Simulation summary

Within HSE06, ordered Ba0.75Sr0.25 in P-6m2, #187 (remark: without LO-TO splitting) is found to have a maximum zone-center phonon frequency (no LO-TO splitting) of 74 cm^-1.
Mg2HgZn3S6 in P3m1, #156 was studied in SevenNet-l3i5 (machine-learned potential) (remark: without LO-TO splitting), where its maximum zone-center phonon frequency (no LO-TO splitting) equals 380 cm^-1.
Within r2SCAN, LaCuS2 in P3m1 (at 3 GPa) (remark: without LO-TO splitting) is found to have a maximum zone-center phonon frequency (no LO-TO splitting) of 341 cm^-1.
Within r2SCAN, Ba3In2O6 in I4/mmm, #139 (+2% biaxial strain in the (110) plane) (remark: without LO-TO splitting) is found to have a maximum zone-center phonon frequency (no LO-TO splitting) of 539 cm^-1.
Within MACE-MPA-0 (machine-learned potential), Au4Zn2Al in I4/mmm, #139 (remark: without LO-TO splitting) is found to have a maximum zone-center phonon frequency (no LO-TO splitting) of 220 cm^-1.
Within PBEsol+U+D3(BJ)+SOC, MgZn3Se2Te2 in P3m1 (remark: without LO-TO splitting) is found to have a maximum zone-center phonon frequency (no LO-TO splitting) of 318 cm^-1.
Within Hartree-Fock, K2AgIrCl6 in P-3m1, #164 (+1% uniaxial strain along [1-100], other dimensions held) (remark: without LO-TO splitting) is found to have a maximum zone-center phonon frequency (no LO-TO splitting) of 315 cm^-1.
CoCu2In2 in P3m1, #156 (at 4 GPa) was studied in PBEsol (remark: without LO-TO splitting), where its maximum zone-center phonon frequency (no LO-TO splitting) equals 240 cm^-1.
Within r²SCAN+D3(BJ), ScBiSbInO6 in R3, #146 (at 2 GPa) (remark: without LO-TO splitting) is found to have a maximum zone-center phonon frequency (no LO-TO splitting) of 692 cm^-1.
PbSnO3 in Pnma was studied in PBEsol (remark: without LO-TO splitting), where its maximum zone-center phonon frequency (no LO-TO splitting) equals 702 cm^-1.
ordered Ta0.25Nb0.75 in P2/m, #10 was studied in PET-MAD-S 1.6 (machine-learned potential) (remark: without LO-TO splitting), where its maximum zone-center phonon frequency (no LO-TO splitting) equals 175 cm^-1.
RuMn in R-3m, #166 was studied in PET-OMat-S (machine-learned potential) (remark: not the ground state; without LO-TO splitting), where its maximum zone-center phonon frequency (no LO-TO splitting) equals 246 cm^-1.